Relaxed structures from a DFT study of Ru substituting for Al at the coincidence interface of RhAl(110) with O-terminated α-quartz SiO2(0001)

They can include metastable forms and reference structures, such as a clean host or a free molecule. Learned potentials proposed many of the starting structures, and made any amorphous part.

A periodic cell (Al60O72Rh61RuSi30, net moment 2.4 μB), relaxed in r2SCAN with the first 38 atoms held:
224
Lattice="0 8.4245 0 -14.8926 0 0 0.5693 0.2004 23.4122" pbc="T T T"
Al -10.177 3.389 0.026
Al -4.3 7.672 0.021
Rh -2.67 1.131 0.125
Al -13.15 7.569 0.123
Rh -14.691 1.071 0.217
Rh -8.863 1.084 0.192
Rh -11.723 1.167 0.22
Rh -5.828 1.233 0.186
Rh -11.788 5.259 0.218
Rh -14.634 5.407 0.199
Rh -8.808 5.444 0.193
Rh -5.75 5.397 0.224
Rh -2.781 5.425 0.198
Si -7.641 7.001 20.704
Si -2.621 7.114 20.727
Si -10.2 2.523 20.787
Si -0.187 2.791 20.788
Si -5.125 2.963 20.756
Si -12.622 6.789 20.821
O -1.437 8.027 21.31
O -3.936 3.695 21.536
O -11.61 2.44 21.59
O -14.025 6.661 21.62
O -8.972 6.839 21.62
O -6.437 7.47 21.654
O -1.427 2.673 21.831
O -6.325 2.757 21.832
O -9.073 2.814 21.922
O -14.063 3.468 21.922
O -3.625 6.866 21.979
O -11.574 7.216 22.04
Al -0.347 7.653 22.608
Al -12.498 3.417 22.828
Al -9.851 7.687 22.899
Al -3.614 3.521 23.243
Al -6.742 3.625 23.315
Al -0.682 3.595 23.274
Al -6.664 7.776 23.361
Al -7.282 1.266 2.134
Al -4.258 1.277 2.081
Al -1.289 1.25 2.143
Rh -2.771 3.349 2.111
Rh -14.694 3.374 2.13
Al -7.255 5.491 2.13
Al -1.298 5.482 2.118
Al -13.206 1.269 2.169
Al -10.227 1.255 2.174
Rh -11.71 3.353 2.183
Rh -8.722 3.381 2.158
Rh -5.762 3.378 2.155
Al -13.202 5.46 2.196
Al -10.234 5.485 2.169
Al -4.264 5.477 2.155
Rh -14.706 7.551 2.188
Rh -11.686 7.573 2.187
Rh -8.735 7.585 2.186
Rh -5.759 7.604 2.161
Rh -2.791 7.605 2.164
Rh -14.692 1.271 4.249
Rh -5.767 1.28 4.247
Rh -2.786 1.293 4.243
Al -13.205 3.377 4.215
Al -10.227 3.38 4.223
Al -7.242 3.385 4.223
Al -4.273 3.38 4.19
Al -1.287 3.384 4.188
Rh -2.781 5.481 4.239
Al -13.204 7.585 4.217
Al -7.261 7.595 4.22
Al -4.263 7.6 4.209
Al -1.3 7.586 4.225
Rh -11.705 1.273 4.281
Rh -8.737 1.291 4.28
Rh -14.701 5.489 4.271
Rh -11.71 5.488 4.285
Rh -8.732 5.485 4.278
Rh -5.763 5.5 4.264
Al -10.209 7.588 4.256
Al -13.173 1.28 6.346
Al -4.31 1.282 6.331
Al -1.293 1.269 6.343
Rh -14.686 3.404 6.295
Rh -11.704 3.394 6.336
Rh -8.741 3.393 6.345
Rh -5.773 3.396 6.331
Rh -2.799 3.405 6.288
Rh -14.68 7.604 6.325
Rh -11.713 7.595 6.346
Rh -5.779 7.6 6.332
Rh -2.792 7.598 6.303
Al -10.216 1.278 6.402
Al -7.25 1.278 6.39
Al -13.207 5.498 6.392
Al -10.22 5.492 6.395
Al -7.253 5.497 6.393
Al -4.272 5.499 6.367
Al -1.296 5.521 6.396
Rh -8.73 7.602 6.356
Rh -14.622 1.328 8.348
Rh -2.849 1.294 8.31
Al -1.304 3.38 8.346
Rh -11.7 1.282 8.438
Al -13.187 3.41 8.424
Al -7.271 3.385 8.438
Al -4.315 3.401 8.422
Rh -2.805 5.503 8.414
Al -4.315 7.6 8.43
Rh -8.732 1.268 8.462
Rh -5.775 1.266 8.456
Al -10.224 3.384 8.484
Rh -14.68 5.5 8.459
Rh -11.71 5.48 8.464
Rh -8.732 5.508 8.452
Rh -5.771 5.507 8.47
Al -13.248 7.603 8.501
Al -10.251 7.6 8.453
Al -7.232 7.611 8.53
Ru -1.254 7.684 8.594
Rh 0.09 3.343 10.308
Rh -2.812 3.364 10.328
Rh -11.771 3.251 10.409
Rh -8.728 3.325 10.401
Rh -5.78 3.28 10.413
Rh -11.774 7.533 10.405
Rh -8.798 7.524 10.411
Rh -1.335 1.09 10.5
Rh -2.855 7.389 10.457
Rh 0.189 7.331 10.649
Rh -5.701 7.566 10.564
Al -13.351 1.221 10.729
Al -4.102 1.211 10.695
Al -10.267 1.285 10.701
Al -7.28 5.552 10.676
Al -13.207 5.353 10.78
Al -10.197 5.443 10.768
Al -7.195 1.225 10.907
Al -1.373 5.318 10.873
Al -4.306 5.406 10.873
O -9.846 0.292 12.133
O -12.629 4.425 12.21
O -7.098 4.612 12.194
O -13.354 1.414 12.461
O -4.065 1.4 12.544
O -10.381 5.647 12.508
O -7.577 1.424 12.63
Al -1.726 7.428 12.609
Al -3.962 3.229 12.655
O -4.601 5.045 12.693
O -1.463 5.593 12.733
O -5.445 7.594 12.802
O -0.121 7.873 13.075
Si -8.754 0.564 13.325
Si -11.474 4.786 13.315
Si -6.07 4.76 13.418
Si -4.475 0.161 13.531
Si -13.917 0.505 13.641
O -2.582 3.344 13.66
O -10.728 3.482 13.927
O -8.149 7.609 13.92
O -5.458 3.288 13.992
Si -1.635 4.566 13.999
O -2.964 7.805 14.009
O -12.689 8.098 14.299
O -0.224 3.976 14.507
O -9.519 1.269 14.567
O -12.205 5.519 14.558
O -6.777 5.484 14.666
O 0.248 1.362 14.807
O -4.904 0.912 14.908
Si -10.263 2.564 15.161
O -2.28 5.505 15.156
Si -7.703 6.741 15.188
Si -12.625 6.862 15.329
Si -5.334 2.391 15.395
Si -0.16 2.724 15.541
Si -2.761 6.987 15.501
O -11.573 2.191 16.035
O -9.049 6.324 15.994
O -14.08 6.706 16.028
O -6.774 2.381 16.06
O -1.602 2.534 16.237
O -9.226 3.29 16.182
O -4.198 6.953 16.165
O -6.768 7.529 16.248
O -4.21 3.051 16.341
O -1.624 7.696 16.385
O -11.54 7.156 16.478
O -13.98 3.101 16.673
Si -7.894 3.008 17.044
Si -10.069 6.957 17.088
Si -0.244 7.222 17.126
Si -5.439 7.343 17.137
Si -12.497 2.806 17.203
Si -2.831 2.916 17.198
O -7.382 4.408 17.643
O -9.589 8.412 17.59
O -11.919 4.198 17.773
O -5.143 0.323 17.871
O 0.31 8.503 17.94
O -2.528 4.305 17.969
O -0.525 6.004 18.14
O -5.558 6.153 18.21
O -2.979 1.742 18.289
O -8.106 1.989 18.273
O -12.571 1.741 18.413
O -10.157 6.006 18.4
Si -8.854 0.684 18.843
Si -6.457 4.972 18.842
Si -4.046 0.755 18.987
Si -11.098 4.846 18.998
Si -1.419 4.942 18.961
Si -13.599 0.692 19.064
O -5.537 3.788 19.421
O -0.455 3.775 19.545
O -3.302 7.837 19.458
O -7.819 8.071 19.498
O -10.194 3.734 19.717
O -12.705 7.949 19.721
O -9.899 1.143 19.998
O -7.357 5.554 20.038
O -12.137 5.433 20.108
O 0.431 1.424 20.22
O -4.723 1.475 20.245
O -2.11 5.672 20.207

A periodic cell (Al60O72Rh61RuSi30, net moment 3.2 μB), relaxed in r2SCAN with the first 38 atoms held:
224
Lattice="0 8.4245 0 -14.8926 0 0 0.5693 0.2004 23.4122" pbc="T T T"
Al -10.177 3.389 0.026
Al -4.3 7.672 0.021
Rh -2.67 1.131 0.125
Al -13.15 7.569 0.123
Rh -14.691 1.071 0.217
Rh -8.863 1.084 0.192
Rh -11.723 1.167 0.22
Rh -5.828 1.233 0.186
Rh -11.788 5.259 0.218
Rh -14.634 5.407 0.199
Rh -8.808 5.444 0.193
Rh -5.75 5.397 0.224
Rh -2.781 5.425 0.198
Si -7.641 7.001 20.704
Si -2.621 7.114 20.727
Si -10.2 2.523 20.787
Si -0.187 2.791 20.788
Si -5.125 2.963 20.756
Si -12.622 6.789 20.821
O -1.437 8.027 21.31
O -3.936 3.695 21.536
O -11.61 2.44 21.59
O -14.025 6.661 21.62
O -8.972 6.839 21.62
O -6.437 7.47 21.654
O -1.427 2.673 21.831
O -6.325 2.757 21.832
O -9.073 2.814 21.922
O -14.063 3.468 21.922
O -3.625 6.866 21.979
O -11.574 7.216 22.04
Al -0.347 7.653 22.608
Al -12.498 3.417 22.828
Al -9.851 7.687 22.899
Al -3.614 3.521 23.243
Al -6.742 3.625 23.315
Al -0.682 3.595 23.274
Al -6.664 7.776 23.361
Al -1.286 1.242 2.145
Al -7.277 1.262 2.137
Al -4.255 1.271 2.084
Rh -2.768 3.34 2.112
Rh -14.69 3.366 2.129
Al -7.253 5.486 2.131
Al -1.296 5.473 2.117
Al -13.204 1.262 2.172
Al -10.227 1.251 2.176
Rh -11.707 3.348 2.185
Rh -8.719 3.377 2.159
Rh -5.757 3.373 2.156
Al -13.199 5.452 2.194
Al -10.231 5.48 2.168
Al -4.262 5.47 2.153
Rh -14.703 7.543 2.19
Rh -11.683 7.568 2.185
Rh -8.73 7.583 2.186
Rh -5.756 7.598 2.161
Rh -2.789 7.599 2.165
Al -13.2 3.362 4.219
Al -10.225 3.373 4.225
Al -7.233 3.378 4.225
Al -4.267 3.366 4.196
Al -1.28 3.366 4.183
Rh -2.777 5.466 4.241
Al -13.198 7.577 4.213
Al -7.254 7.59 4.22
Al -4.257 7.592 4.21
Al -1.297 7.575 4.223
Rh -14.689 1.257 4.257
Rh -11.707 1.265 4.288
Rh -8.732 1.287 4.281
Rh -5.756 1.272 4.253
Rh -2.779 1.279 4.254
Rh -14.693 5.472 4.271
Rh -11.705 5.481 4.284
Rh -8.727 5.481 4.278
Rh -5.756 5.492 4.266
Al -10.204 7.584 4.252
Rh -14.685 3.368 6.308
Rh -11.706 3.381 6.34
Rh -8.734 3.39 6.343
Rh -5.757 3.383 6.333
Rh -2.779 3.378 6.3
Rh -14.68 7.585 6.322
Rh -11.712 7.592 6.342
Rh -8.725 7.6 6.35
Rh -5.765 7.597 6.329
Rh -2.779 7.581 6.311
Al -13.196 1.263 6.381
Al -10.215 1.275 6.399
Al -7.24 1.274 6.387
Al -4.275 1.269 6.365
Al -1.288 1.26 6.359
Al -13.195 5.481 6.382
Al -10.217 5.484 6.393
Al -7.244 5.492 6.387
Al -4.266 5.485 6.37
Al -1.285 5.48 6.357
Rh -14.67 1.248 8.437
Rh -2.776 1.247 8.393
Rh -11.703 1.283 8.439
Rh -5.757 1.264 8.447
Al -1.274 3.347 8.374
Al -13.205 3.377 8.427
Al -7.262 3.379 8.436
Al -4.288 3.389 8.418
Rh -14.684 5.486 8.408
Rh -8.723 5.51 8.445
Rh -2.786 5.483 8.406
Al -10.239 7.593 8.445
Al -4.318 7.576 8.436
Al -1.238 7.598 8.429
Rh -8.731 1.272 8.455
Al -10.217 3.386 8.482
Rh -11.708 5.471 8.455
Rh -5.774 5.506 8.472
Al -13.207 7.579 8.474
Al -7.23 7.619 8.514
Rh -2.79 3.388 10.336
Rh 0.142 3.423 10.338
Rh -11.765 3.28 10.404
Rh -8.716 3.343 10.4
Rh -5.76 3.279 10.41
Rh -8.783 7.539 10.406
Rh -2.731 7.506 10.361
Rh -11.741 7.551 10.394
Rh 0.19 7.426 10.492
Rh -5.713 7.66 10.554
Al -13.298 1.234 10.716
Al -4.1 1.244 10.707
Rh -1.344 1.248 10.717
Al -10.255 1.314 10.7
Al -7.241 5.578 10.666
Al -13.196 5.442 10.771
Al -1.332 5.388 10.845
Al -10.182 5.464 10.766
Ru -4.189 5.483 10.763
Al -7.208 1.269 10.928
O -9.844 0.306 12.127
O -12.62 4.486 12.188
O -7.052 4.637 12.177
O -13.41 1.493 12.44
O -10.348 5.654 12.51
O -4.074 1.432 12.559
Al -1.751 7.462 12.583
O -7.592 1.454 12.652
Al -3.979 3.267 12.692
O -1.415 5.646 12.714
O -4.561 5.067 12.8
O -5.452 7.616 12.779
O -0.192 7.994 13.058
Si -8.768 0.582 13.332
Si -11.466 4.816 13.307
Si -6.062 4.783 13.432
Si -4.497 0.181 13.528
Si -13.947 0.569 13.626
O -2.519 3.358 13.584
O -10.747 3.501 13.927
O -8.155 7.632 13.929
O -5.479 3.288 14.004
Si -1.612 4.601 13.965
O -2.99 7.815 13.988
O -12.725 8.121 14.246
O -0.211 4.024 14.516
O -12.197 5.559 14.543
O -9.554 1.279 14.567
O -6.806 5.49 14.669
O 0.274 1.416 14.828
O -4.929 0.912 14.913
O -2.303 5.51 15.119
Si -10.291 2.578 15.162
Si -7.723 6.751 15.193
Si -12.639 6.903 15.3
Si -5.36 2.39 15.403
Si -2.779 6.991 15.477
Si -0.166 2.771 15.551
O -11.611 2.209 16.023
O -9.074 6.335 15.989
O -14.089 6.736 16.005
O -6.801 2.379 16.065
O -4.213 6.953 16.149
O -1.622 2.564 16.214
O -9.253 3.29 16.192
O -4.229 3.052 16.341
O -6.785 7.528 16.259
O -1.64 7.694 16.365
O -11.555 7.207 16.451
O -14.008 3.139 16.706
Si -7.916 3.011 17.05
Si -10.094 6.976 17.078
Si -0.26 7.225 17.11
Si -5.447 7.339 17.134
Si -12.52 2.815 17.208
Si -2.845 2.922 17.192
O -7.396 4.411 17.645
O -9.597 8.422 17.589
O -11.926 4.196 17.782
O -5.146 0.318 17.871
O 0.285 8.497 17.944
O -2.543 4.303 17.975
O -0.535 5.993 18.111
O -5.558 6.145 18.203
O -2.981 1.735 18.271
O -8.116 1.995 18.282
O -12.588 1.732 18.402
O -10.187 6.02 18.387
Si -8.86 0.684 18.845
Si -6.461 4.97 18.839
Si -4.046 0.753 18.982
Si -11.102 4.848 19.001
Si -1.423 4.941 18.955
Si -13.612 0.685 19.06
O -5.542 3.786 19.42
O -0.458 3.775 19.544
O -3.302 7.837 19.457
O -7.824 8.071 19.497
O -10.192 3.738 19.717
O -12.714 7.943 19.714
O -9.906 1.14 20.001
O -7.358 5.555 20.036
O -12.138 5.429 20.116
O 0.428 1.423 20.22
O -4.719 1.478 20.24
O -2.104 5.677 20.203

A periodic cell (Al60O72Rh61RuSi30, net moment 2.7 μB), relaxed in r2SCAN with the first 38 atoms held:
224
Lattice="0 8.4245 0 -14.8926 0 0 0.5693 0.2004 23.4122" pbc="T T T"
Al -10.177 3.389 0.026
Al -4.3 7.672 0.021
Rh -2.67 1.131 0.125
Al -13.15 7.569 0.123
Rh -14.691 1.071 0.217
Rh -8.863 1.084 0.192
Rh -11.723 1.167 0.22
Rh -5.828 1.233 0.186
Rh -11.788 5.259 0.218
Rh -14.634 5.407 0.199
Rh -8.808 5.444 0.193
Rh -5.75 5.397 0.224
Rh -2.781 5.425 0.198
Si -7.641 7.001 20.704
Si -2.621 7.114 20.727
Si -10.2 2.523 20.787
Si -0.187 2.791 20.788
Si -5.125 2.963 20.756
Si -12.622 6.789 20.821
O -1.437 8.027 21.31
O -3.936 3.695 21.536
O -11.61 2.44 21.59
O -14.025 6.661 21.62
O -8.972 6.839 21.62
O -6.437 7.47 21.654
O -1.427 2.673 21.831
O -6.325 2.757 21.832
O -9.073 2.814 21.922
O -14.063 3.468 21.922
O -3.625 6.866 21.979
O -11.574 7.216 22.04
Al -0.347 7.653 22.608
Al -12.498 3.417 22.828
Al -9.851 7.687 22.899
Al -3.614 3.521 23.243
Al -6.742 3.625 23.315
Al -0.682 3.595 23.274
Al -6.664 7.776 23.361
Al -1.292 1.237 2.142
Al -7.283 1.259 2.137
Al -4.262 1.267 2.082
Rh -2.776 3.337 2.107
Rh -14.696 3.362 2.126
Al -7.26 5.482 2.131
Al -1.299 5.468 2.115
Al -10.23 1.248 2.176
Al -13.206 1.257 2.171
Rh -11.712 3.343 2.186
Rh -8.725 3.374 2.161
Rh -5.767 3.37 2.155
Al -13.202 5.447 2.193
Al -10.235 5.475 2.169
Al -4.27 5.466 2.151
Rh -14.708 7.539 2.186
Rh -11.686 7.564 2.185
Rh -8.736 7.579 2.187
Rh -5.765 7.596 2.159
Rh -2.797 7.594 2.16
Rh -14.698 1.249 4.249
Rh -2.793 1.272 4.243
Al -13.208 3.355 4.217
Al -10.233 3.368 4.229
Al -7.243 3.373 4.23
Al -4.282 3.362 4.191
Al -1.292 3.359 4.177
Rh -2.792 5.46 4.232
Al -13.205 7.569 4.208
Al -7.265 7.586 4.223
Al -4.273 7.587 4.203
Al -1.31 7.568 4.214
Rh -11.713 1.257 4.29
Rh -8.741 1.282 4.285
Rh -5.768 1.268 4.254
Rh -14.704 5.463 4.264
Rh -11.714 5.474 4.285
Rh -8.736 5.475 4.282
Rh -5.77 5.489 4.264
Al -10.21 7.576 4.253
Al -1.301 1.254 6.343
Rh -14.703 3.362 6.297
Rh -11.717 3.371 6.342
Rh -8.744 3.384 6.35
Rh -5.773 3.38 6.34
Rh -2.804 3.364 6.285
Al -1.32 5.468 6.341
Rh -14.697 7.572 6.305
Rh -11.721 7.579 6.342
Rh -5.778 7.59 6.333
Rh -2.803 7.579 6.294
Al -13.205 1.255 6.372
Al -10.224 1.267 6.407
Al -7.25 1.268 6.394
Al -4.297 1.264 6.36
Al -13.211 5.467 6.381
Al -10.23 5.475 6.399
Al -7.254 5.487 6.398
Al -4.285 5.476 6.36
Rh -8.736 7.593 6.356
Al -1.327 3.337 8.35
Rh -2.8 1.235 8.373
Rh 0.205 1.249 8.404
Rh -11.718 1.278 8.442
Al -13.216 3.372 8.431
Al -7.27 3.378 8.448
Al -4.288 3.37 8.432
Rh -2.808 5.478 8.368
Rh 0.176 5.461 8.399
Al -13.224 7.555 8.437
Al -4.329 7.577 8.441
Al -1.287 7.587 8.384
Rh -8.735 1.265 8.463
Rh -5.767 1.262 8.458
Al -10.23 3.369 8.49
Rh -11.721 5.458 8.473
Rh -8.741 5.505 8.452
Rh -5.772 5.496 8.472
Al -10.249 7.593 8.451
Al -7.234 7.605 8.526
Rh 0.068 3.386 10.319
Rh -11.777 3.265 10.44
Rh -8.732 3.341 10.404
Rh -5.756 3.302 10.417
Rh -2.816 3.459 10.366
Rh -8.796 7.539 10.415
Rh -2.754 7.471 10.352
Rh 0.14 7.497 10.392
Rh -11.786 7.58 10.378
Rh -5.71 7.607 10.552
Al -4.079 1.229 10.689
Al -10.274 1.297 10.709
Rh -1.324 1.259 10.655
Al -7.272 5.566 10.662
Al -13.358 1.239 10.76
Ru -13.331 5.412 10.768
Al -1.316 5.425 10.835
Al -10.213 5.469 10.762
Al -7.196 1.266 10.926
Al -4.27 5.521 10.876
O -9.834 0.32 12.141
O -12.537 4.287 12.24
O -7.097 4.656 12.195
O -13.411 1.403 12.484
O -4.083 1.423 12.538
O -10.406 5.726 12.492
Al -1.715 7.519 12.577
O -7.578 1.459 12.651
Al -4.011 3.255 12.655
O -4.598 5.091 12.681
O -1.427 5.674 12.688
O -5.479 7.616 12.783
Si -8.758 0.598 13.343
Si -11.424 4.811 13.332
O -0.266 7.998 13.333
Si -6.066 4.816 13.412
Si -4.508 0.179 13.518
O -2.532 3.386 13.515
Si -13.947 0.549 13.721
Si -1.625 4.621 13.93
O -8.153 7.644 13.94
O -5.449 3.335 13.99
O -10.596 3.572 13.96
O -3.017 7.819 13.979
O -12.706 8.098 14.302
O -0.227 4.048 14.493
O -12.216 5.525 14.546
O -9.536 1.292 14.585
O -6.772 5.519 14.671
O -4.944 0.935 14.89
O -14.497 1.486 14.918
O -2.339 5.508 15.088
Si -10.263 2.594 15.189
Si -7.706 6.767 15.2
Si -12.631 6.866 15.331
Si -5.351 2.415 15.386
Si -2.78 6.998 15.458
Si -0.141 2.834 15.569
O -11.634 2.265 15.987
O -6.793 2.415 16.044
O -9.047 6.329 16.002
O -14.071 6.697 16.05
O -1.607 2.595 16.206
O -4.206 6.97 16.154
O -4.216 3.058 16.329
O -9.256 3.269 16.267
O -6.775 7.548 16.268
O -1.631 7.681 16.35
O -11.534 7.155 16.473
O -14.007 3.259 16.732
Si -7.889 3.011 17.074
Si -10.067 6.97 17.092
Si -0.261 7.219 17.117
Si -5.436 7.352 17.14
Si -12.524 2.855 17.198
Si -2.835 2.93 17.185
O -9.585 8.431 17.581
O -7.378 4.417 17.655
O -11.884 4.209 17.788
O -5.139 0.332 17.874
O 0.276 8.498 17.947
O -2.55 4.309 17.979
O -0.551 6.005 18.134
O -5.55 6.16 18.212
O -2.968 1.739 18.261
O -8.059 1.981 18.299
O -12.603 1.74 18.366
O -10.146 6.032 18.416
Si -8.846 0.687 18.843
Si -6.446 4.98 18.848
Si -13.611 0.69 19.05
Si -4.033 0.761 18.98
Si -11.075 4.86 19.012
Si -1.432 4.942 18.964
O -5.53 3.791 19.421
O -0.465 3.776 19.547
O -3.293 7.842 19.455
O -7.824 8.062 19.495
O -10.174 3.746 19.731
O -12.713 7.95 19.715
O -9.9 1.148 19.989
O -7.347 5.552 20.047
O -12.127 5.434 20.117
O 0.438 1.429 20.216
O -4.707 1.482 20.24
O -2.115 5.67 20.216

A periodic cell (Al60O72Rh61RuSi30, net moment 2.3 μB), relaxed in r2SCAN with the first 38 atoms held:
224
Lattice="0 8.4245 0 -14.8926 0 0 0.5693 0.2004 23.4122" pbc="T T T"
Al -10.177 3.389 0.026
Al -4.3 7.672 0.021
Rh -2.67 1.131 0.125
Al -13.15 7.569 0.123
Rh -14.691 1.071 0.217
Rh -8.863 1.084 0.192
Rh -11.723 1.167 0.22
Rh -5.828 1.233 0.186
Rh -11.788 5.259 0.218
Rh -14.634 5.407 0.199
Rh -8.808 5.444 0.193
Rh -5.75 5.397 0.224
Rh -2.781 5.425 0.198
Si -7.641 7.001 20.704
Si -2.621 7.114 20.727
Si -10.2 2.523 20.787
Si -0.187 2.791 20.788
Si -5.125 2.963 20.756
Si -12.622 6.789 20.821
O -1.437 8.027 21.31
O -3.936 3.695 21.536
O -11.61 2.44 21.59
O -14.025 6.661 21.62
O -8.972 6.839 21.62
O -6.437 7.47 21.654
O -1.427 2.673 21.831
O -6.325 2.757 21.832
O -9.073 2.814 21.922
O -14.063 3.468 21.922
O -3.625 6.866 21.979
O -11.574 7.216 22.04
Al -0.347 7.653 22.608
Al -12.498 3.417 22.828
Al -9.851 7.687 22.899
Al -3.614 3.521 23.243
Al -6.742 3.625 23.315
Al -0.682 3.595 23.274
Al -6.664 7.776 23.361
Al -1.286 1.24 2.143
Al -7.277 1.26 2.136
Al -4.254 1.269 2.083
Rh -2.768 3.34 2.109
Rh -14.689 3.364 2.127
Al -7.253 5.485 2.129
Al -1.295 5.471 2.116
Al -10.225 1.25 2.175
Al -13.202 1.26 2.169
Rh -11.706 3.347 2.183
Rh -8.717 3.376 2.159
Rh -5.757 3.372 2.156
Al -13.198 5.45 2.194
Al -10.23 5.479 2.168
Al -4.262 5.469 2.153
Rh -14.702 7.541 2.188
Rh -11.68 7.566 2.183
Rh -8.729 7.582 2.187
Rh -5.756 7.598 2.162
Rh -2.789 7.596 2.163
Rh -2.779 1.274 4.246
Al -13.197 3.361 4.215
Al -10.225 3.372 4.222
Al -7.234 3.377 4.223
Al -4.265 3.365 4.191
Al -1.28 3.363 4.178
Rh -2.776 5.464 4.242
Al -13.195 7.574 4.209
Al -7.254 7.588 4.222
Al -4.257 7.589 4.209
Al -1.297 7.572 4.221
Rh -14.686 1.253 4.251
Rh -11.704 1.263 4.285
Rh -8.731 1.285 4.28
Rh -5.756 1.27 4.255
Rh -14.693 5.469 4.271
Rh -11.704 5.479 4.283
Rh -8.725 5.479 4.278
Rh -5.757 5.492 4.266
Al -10.202 7.581 4.252
Al -1.282 1.255 6.345
Rh -14.683 3.365 6.302
Rh -11.703 3.379 6.337
Rh -8.734 3.389 6.341
Rh -5.761 3.384 6.331
Rh -2.779 3.364 6.287
Rh -14.678 7.58 6.317
Rh -11.71 7.588 6.34
Rh -5.762 7.593 6.338
Rh -2.781 7.582 6.308
Al -13.19 1.26 6.372
Al -10.212 1.272 6.399
Al -7.24 1.271 6.387
Al -4.277 1.264 6.356
Al -13.194 5.477 6.383
Al -10.216 5.483 6.391
Al -7.24 5.492 6.395
Al -4.265 5.481 6.362
Al -1.29 5.474 6.36
Rh -8.721 7.597 6.352
Rh -14.663 1.246 8.421
Rh -11.701 1.28 8.434
Rh -2.776 1.251 8.376
Al -1.263 3.343 8.369
Al -13.201 3.376 8.421
Al -7.273 3.381 8.43
Al -4.291 3.378 8.389
Rh -14.681 5.48 8.416
Rh -8.725 5.509 8.445
Rh -2.775 5.456 8.366
Al -10.239 7.593 8.441
Al -4.308 7.577 8.434
Al -1.234 7.595 8.416
Rh -8.723 1.269 8.458
Rh -5.756 1.276 8.458
Al -10.218 3.382 8.481
Rh -11.705 5.469 8.455
Rh -5.759 5.488 8.482
Al -13.205 7.575 8.471
Al -7.221 7.609 8.517
Rh -2.826 3.441 10.319
Rh 0.144 3.387 10.335
Rh -2.713 7.432 10.341
Rh -11.772 3.278 10.404
Rh -5.728 3.311 10.437
Rh -8.716 3.355 10.398
Rh -11.744 7.546 10.392
Rh -8.784 7.54 10.402
Rh 0.178 7.432 10.484
Rh -5.697 7.613 10.544
Al -4.064 1.176 10.647
Al -13.296 1.222 10.731
Rh -1.319 1.236 10.665
Al -10.26 1.319 10.681
Al -7.262 5.58 10.66
Al -13.203 5.439 10.772
Al -1.305 5.361 10.835
Al -10.186 5.465 10.771
Al -7.181 1.268 10.902
Al -4.256 5.568 10.952
O -9.855 0.318 12.108
O -12.63 4.48 12.188
O -7.012 4.661 12.166
O -3.757 1.2 12.452
O -13.425 1.468 12.454
Ru -4.036 3.202 12.463
O -10.377 5.68 12.508
O -7.613 1.492 12.606
Al -1.763 7.404 12.581
O -1.448 5.579 12.716
O -4.551 5.212 12.761
O -5.492 7.668 12.784
O -0.212 7.957 13.062
Si -8.777 0.617 13.305
Si -11.479 4.824 13.309
Si -6.042 4.845 13.44
Si -4.439 0.155 13.505
Si -13.97 0.537 13.63
O -2.563 3.29 13.696
O -10.738 3.524 13.927
O -8.163 7.681 13.917
Si -1.639 4.561 13.988
O -2.989 7.728 14
O -5.588 3.397 14.1
O -12.738 8.101 14.247
O -9.558 1.303 14.543
O -0.226 3.978 14.502
O -12.219 5.546 14.551
O -6.797 5.591 14.643
O -4.869 0.991 14.825
O 0.253 1.375 14.841
Si -10.275 2.6 15.159
O -2.293 5.475 15.158
Si -7.726 6.817 15.187
Si -12.651 6.892 15.309
Si -5.349 2.426 15.403
Si -2.786 6.953 15.501
Si -0.168 2.74 15.556
O -11.585 2.222 16.029
O -9.071 6.372 15.981
O -14.102 6.729 16.014
O -6.764 2.304 16.125
O -4.235 6.952 16.144
O -9.214 3.293 16.176
O -1.609 2.55 16.25
O -6.793 7.586 16.267
O -4.22 3.061 16.363
O -1.659 7.672 16.392
O -11.564 7.2 16.456
O -13.992 3.13 16.687
Si -7.892 2.993 17.054
Si -10.098 6.984 17.078
Si -0.264 7.225 17.123
Si -5.457 7.358 17.136
Si -12.51 2.816 17.206
Si -2.839 2.927 17.209
O -7.372 4.401 17.634
O -9.614 8.431 17.598
O -11.928 4.2 17.785
O -5.126 0.331 17.866
O 0.284 8.505 17.942
O -2.535 4.318 17.979
O -0.519 6.001 18.139
O -5.575 6.166 18.207
O -2.97 1.754 18.305
O -8.139 2.007 18.305
O -12.583 1.732 18.399
O -10.18 6.018 18.381
Si -6.46 4.973 18.837
Si -8.869 0.686 18.854
Si -4.039 0.76 18.989
Si -11.098 4.85 19
Si -1.417 4.945 18.964
Si -13.61 0.687 19.059
O -5.535 3.796 19.424
O -0.454 3.775 19.545
O -3.3 7.837 19.459
O -7.828 8.072 19.498
O -10.192 3.737 19.717
O -12.716 7.943 19.713
O -9.913 1.132 20.015
O -7.363 5.554 20.033
O -12.131 5.432 20.117
O 0.433 1.424 20.222
O -4.726 1.474 20.246
O -2.102 5.674 20.214
